MnTi3N4 (P4/mmm) / DFT-r2SCAN / maximum local magnetic moment 3.44 μ_B / saturation magnetization 0.00 T / magnitude of the spin polarization at the Fermi level 0.00 % / energy change from FM to the most stable non-FM ordering -117 meV per magnetic atom
RbMnZnAs2 (Pnma), (102) surface plane / DFT-r2SCAN / E_vac − EF 3.20 eV
Sc4Zr3O12 (R3) / DFT-HSE06 / cell volume per atom 12.8 Å³/atom
Rb6K2Na3InAl4F24 (Cm) / derived from HSE06, and from the study of self-trapping (r2SCAN, with the carrier's self-interaction removed), with any spin-orbit correction / calculated bandgap with any SOC correction, minus the depth of the hole polaron level 2.03 eV
KNbW6S14 (P-6) / r2SCAN+rVV10 / ρ_calc 5.58 g/cm3 / decomposition energy ΔEd (compound minus competing phases) -1 meV atom⁻¹ / E_coh 5.61 eV per atom
YBiSe3 (R3m) / r2SCAN+rVV10 / ρ_calc 6.21 g/cm3 / decomposition energy ΔEd (compound minus competing phases) 36 meV atom⁻¹ / E_coh 4.27 eV per atom
Sn2(OH)Cl2F3 (C2/m) / DFT-HSE06 / calculated E_gap 4.36 eV
CoAl2Te4 (P-3m1) / r2SCAN+rVV10 (remark: the magnetic order is undecided) / magnetization M 0.14 Bohr magnetons per atom
CoTi3O7 (P-1) / DFT-HSE06 / calculated smallest valence-to-conduction band separation at the same k-point 3.17 eV
Ba6Lu3Cu4InO10Se4 (Cm) / DFT-HSE06 / calculated Eg^SOC 2.59 eV
quadruple perovskite SrCu3Ti4O12 / r2SCAN+U / magnetization M 0.00 Bohr magnetons per atom
LuZnAsO (P4/nmm), (101) surface plane / DFT-r2SCAN / surface energy per unit area 0.95 J m-2